DFT results

At the HSE06 level, HfNbWC3 (P3m1) shows a N(E) within ~0.4 eV of E_F of 0.280 states/eV per atom.
At the WC level, PdLiRbF₆ (P312) shows a ΔH_f of -2.20 eV/atom.